Sb-doped Zn2SnO4 (P4122) with 3.12% of the Zn sites substituted (7.7×10²⁰ cm⁻³), neutral impurity under periodic boundary conditions, site surrounded by 4 O, site-symmetry group 2, cell held at the undoped r2SCAN lattice, without spin-orbit coupling
functional: TASK on r2SCAN geometries
remark: not checked against measurements
calculated Ē(Sb s, gap) − EV: 1.06 eV
calculated bottom of the Sb s in-gap level, above E_VBM: 0.88 eV
calculated Sb s in-gap band maximum above the valence-band maximum: 1.11 eV
occupation of the in-gap Sb s state: 100 %
Sb localization of the in-gap Sb-s level: 28 %